Calculated properties

According to PET-OMAD-S+D3(BJ) (machine-learned potential), CdHg5Se6 (space group P31m) has an incompressibility of 55 GPa.

At the r2SCAN level, Mn2SrF6(010) surface (space group C2/m) (4.1 Å thin film) (remark: not the ground state) shows an ionization potential of 5.24 eV.

At the PBEsol+SOC level, NiTiSc(10-10) surface (space group P-62m) (3.6 Å thin film) shows a density of states within about 0.2 eV of the Fermi energy of 1.299 states/eV per atom, a largest single-site spin moment (m_max) of 0.635 Bohr magnetons and a maximum on-site orbital magnetic moment (absolute value) of 0.016 Bohr magnetons.

At the HSE06 level, Al3PdSr(100) surface (space group I4mm) (13.0 Å thin film) shows a theoretical bandgap energy of 0.00 eV.